{"formula": "Co2NiAl", "sg": "I4/mmm, tetragonal", "case": "shear strain of +1.5% between the [100] and [001] directions", "xc": "PBEsol", "net magnetic moment μ [μB per atom]": 0.69}
{"formula": "wurtzite AlSb", "xc": "GW (G0W0@PBE)", "calculated E_gap [eV]": 1.56, "lab value": "AlSb (F-43m): band gap 1.63 eV (300 K, bulk)"}